According to PBEsol on rescaled r2SCAN geometries, a pair of substitutional Mo and P atoms on the Cu sublattice of Cu (copper) (space group Fm3̄m) (108-site supercell, 2.43 Å apart, on lattice sites 2.53 Å apart, sharing 4 host neighbours) (remark: the same calculation in r2SCAN missed its lab check on indium's pairs in Cu and Ag) has an E_b (positive if bound) of 0.434 eV.